Computed values

YbUO4 in R-3m, rhombohedral by HSE → sizes of the largest moments within atomic spheres (Yb) 0.97 μB, sizes of the largest moments within atomic spheres (U) 0.85 μB
MgMnV(PO4)2F2 in P1, triclinic by r²SCAN+U → volume 12 Å³/atom
Ce2Ir3Cu in R-3m, rhombohedral by r²SCAN → formation energy -0.7 eV/atom
C3H16Cd2N2O14S3 in P-1, triclinic by r²SCAN+rVV10 → electron mass within layers 0.64 m_e, electron density of states mass 0.82 m_e, effective density of conduction states at 300 K 1.9e+19 per cm³, distance to the next conduction band 1.04 eV, hole mass 12 m_e, hole mass within layers 8.6 m_e
Zn2InCr3S8 in R-3m, rhombohedral by r²SCAN → mean Bader charge (Zn) 0.99 e, mean Bader charge (In) 1.46 e, mean Bader charge (Cr) 1.44 e, mean Bader charge (S) -0.97 e
Tb2Ni5C3 in P4/mbm, tetragonal by r²SCAN → states at the Fermi level per eV per atom of its element (Tb 5d) 0.19, states at the Fermi level per eV per atom of its element (Ni 3d) 0.31, states at the Fermi level per eV per atom of its element (C 2p) 0.15
Ni2ZnAl2 in P-3m1, trigonal by r²SCAN → width of hyperbolic range 0.00 eV, mean interband ε2 from 800 to 2500 nm 20
La2Ag3ZnIn4 in P-4m2, tetragonal by r²SCAN → volume 24 Å³/atom